First-principles data

HSE06 on r2SCAN geometries predicts that a Ga atom (bonded to 4 O; 3.61 Å from the defect) at an O vacancy (charge 0; the missing O was bonded to 3 In; nearest metals In at 1.7 Å, In at 2.1 Å, In at 2.4 Å, Ga at 2.9 Å and Ga at 3.5 Å) in amorphous InGaZnO4 (cooled at 3 K/ps) (remark: such values missed their lab check; a learned potential made the glass) has a quadrupole coupling C_Q of ⁷¹Ga of 12.5 MHz.